DFT results

Formula, Space group, Case, Functional, Remark, Result, lab value
NaC6, No. 166, spin-orbit: if heavy, r2SCAN with the coupling to phonons, -, "electronic heat capacity coefficient calculated with r2SCAN, after any correction for spin-orbit interaction 6.39 mJ/(mol K²)", -
PbAl2Te4(110) surface, No. 97, -, r2SCAN+rVV10, -, surface energy per unit area 0.27 J/m^2, -
HgGe2(BO3)2, No. 14, -, DFT-HSE06, -, atomic volume 20.5 Å^3/atom, -
ZrBeB, P63/mmc, -, DFT-r2SCAN, -, "lowest principal value of ρe-ph at 300 K from the r2SCAN functional 13.72 μΩ cm; ρ_max/ρ_min over crystal directions in r2SCAN 1.10; ρph(77 K) from Ziman's formula with r2SCAN 1.01 μΩ cm; relative temperature coefficient of the electron-phonon resistivity, d(ln ρ)/dT, at 300 K 0.464 % per K; τ_Drude (300 K, r2SCAN) 11.0 fs; unscreened plasma frequency ωp from the r²SCAN functional 5.60 eV", -
Ga2AlO4, No. 74, -, DFT-r2SCAN, -, crystallographic density Dx 5.31 g cm⁻³; energy above the convex hull of competing phases 244 meV/atom; atomisation energy per atom 5.14 eV atom⁻¹; electronic density of states at the Fermi level N(EF) 0.16 per eV per atom, -
NaBi3, P4/mmm, -, DFT-r2SCAN, -, polarization contrast in reflectance at 633 nm 19 points, -
tetradymite-type Sb2Te2Se, R-3m, -, r2SCAN+rVV10, -, "a-axis lattice thermal conductivity at 300 K (r2SCAN, phonon BTE) 2.54 W/m-K; lattice thermal cond. κ_latt ∥ b (T = 300 K, r2SCAN, Boltzmann eq.) 2.54 W/m-K; r2SCAN BTE lattice thermal conductivity along c at 300 K 0.68 W/m-K; phonon mean free path at 50% cumulative lattice thermal conductivity at 300 K (BTE, r2SCAN) 21.2 nm; isotope-pure κph at T = 300 K, averaged over directions (BTE, r2SCAN) 1.93 W/m-K; r2SCAN BTE 4ph share of heat-carrying phonon scattering at T = 300 K 9.5 %", -
MgO, Fm-3m, "temperature: 300, grain: 20", DFT-PBEsol, -, κL along the c axis at 300 K from the phonon BTE with PBEsol 53.67 W/m-K, "thermal conductivity 37 W/(m K) (magnesia, 298 K)"
Ba3ZrS5, No. 123, -, r2SCAN+rVV10, -, frequency of the lowest-lying optic mode at the zone centre 38 cm-1; maximum zone-center phonon frequency with LO-TO splitting 464 cm-1; static birefringence 2.59; wavenumber of the lowest infrared-active vibration 38 cm-1, -
K3NaNb4O8F8, P21/m, -, r2SCANh, -, enthalpy of formation -3.11 eV atom⁻¹, -
Rb6Ba2Pd, No. 164, -, r2SCAN+rVV10, -, "current spin polarization P (majority minus minority) 0.00 %; vF (rms) 6.23 10⁵ m/s; ωp,min over all directions 2.64 eV; ρλ 30.4 10⁻¹⁶ Ω m²; ρ0λ along the optimal transport axis 26.4 10⁻¹⁶ Ω m²; worst-axis ρλ product 43.4 10⁻¹⁶ Ω m²", -
YMgTe2, No. 164, -, DFT-r2SCAN, -, "current spin polarization P (majority minus minority) 0.00 %; ωp,min over all directions 1.10 eV; maximum plasma frequency over all directions 3.94 eV; ρλ 27.3 10⁻¹⁶ Ω m²; ρ0λ along the optimal transport axis 19.0 10⁻¹⁶ Ω m²; worst-axis ρλ product 219.4 10⁻¹⁶ Ω m²", -
ScAlO3, No. 194, -, DFT-HSE06, -, theoretical direct band gap 6.29 eV, -
YOF, No. 61, temperature: 300, Boltzmann equation in r2SCAN, -, average lattice thermal conductivity at 300 K (r2SCAN) 5.61 W/m-K; minimum over directions of the lattice thermal conductivity κl at 300 K from r2SCAN Boltzmann transport 4.10 W/m-K; κL anisotropy (max/min) at 300 K from the r²SCAN phonon BTE 1.64; mean fractional phonon linewidth ⟨Γ/ω⟩ at T = 300 K from r²SCAN 2.3 %; ratio of coherence conductivity κc to total lattice thermal conductivity κL at 300 K (BTE with the r2SCAN functional) 8.59 %, -
MgVO2, P4mm, (001) surface, r2SCAN+U, may be polar, surface energy per unit area 1.35 J/m^2, -
MgAl2, P63/mmc, -, DFT-r2SCAN, -, atomic volume 18.3 Å^3/atom, -